Computed values

crystal	space group	case	theory	lowest optical-branch frequency at the BZ center (negative for an imaginary mode) [cm⁻¹]
Ca<sub>2</sub>GeI<sub>6</sub>	#166	-	rVV10	16.60
InGaAlVAs<sub>4</sub>	#6	[100] axis strained by +2.4%, remaining dimensions unchanged	DFT-PBEsol	41.43